Computed values

Y$_{3}$GeSe$_{2}$ (Immm, #71) | r²SCAN | ⟨ε$_{2}$^inter⟩ (800–2500 nm) 2.0
La$_{5}$P$_{4}$Se (Immm, #71) | r²SCAN+rVV10 | stiffness matrix element C$_{11}$ 138 GPa | stiffness matrix element C$_{12}$ 27.0 GPa | stiffness matrix element C$_{13}$ 70.2 GPa | stiffness matrix element C$_{22}$ 182 GPa | stiffness matrix element C$_{23}$ 27.3 GPa | stiffness matrix element C$_{33}$ 136 GPa